DFT-r2SCAN predicts that ordered Mg1.5Zn0.5In (space group Ibam) has a plasma frequency of 5.96 eV, a Fermi-surface rms average of vF of 9.77 ×10⁵ m/s, a ρλ of 14.5 ×10⁻¹⁶ Ω m², a plasma frequency along the direction where it is lowest of 4.74 eV, a ħω_p (max) of 6.58 eV and a product of bulk resistivity and mean free path (ρ0λ) along the optimal axis of 12.6 ×10⁻¹⁶ Ω m².